{"compound": "InAlAs2", "space_group": "R3m", "method": "G0W0 with spin-orbit coupling", "computed band gap E_g [eV]": 1.39}
{"compound": "ordered AlSb0.5P0.5", "space_group": "I-42d, no. 122", "method": "r2SCANh", "computed band gap E_g [eV]": 1.94}
{"compound": "CaBi2O7B2", "space_group": "P63/m, no. 176", "method": "G0W0 with spin-orbit coupling", "computed band gap E_g [eV]": 4.03}
{"compound": "InCdAgSe3", "space_group": "Cm, no. 8", "method": "hybrid DFT (HSE06)", "computed band gap E_g [eV]": 0.74}
{"compound": "scheelite-type MoBaO4", "space_group": "I41/a, no. 88", "experiment": "optical gap 4.47 eV (scheelite, powder, ball-milled 30 min at 850 rpm, crystallite size 27 nm, UV-Vis absorption)", "method": "hybrid DFT (HSE06)", "computed band gap E_g [eV]": 5.59}
{"compound": "MgNa2GeO4", "space_group": "Pc, no. 7", "method": "DD-r2SCANH with spin-orbit coupling", "computed band gap E_g [eV]": 7.48}
{"compound": "Cd2MgSe3", "space_group": "Imm2, no. 44", "method": "DD-RSH-CAM with spin-orbit coupling", "computed band gap E_g [eV]": 2.64}
{"compound": "benitoite-type BaSi4O9", "method": "hybrid DFT (HSE06)", "computed band gap E_g [eV]": 6.19}